GFN1-xTB (tight binding) run on wurtzite BeSe, -1.5% biaxial strain in the (11-20) plane finished: volume per atom = 16.6 Å³ per atom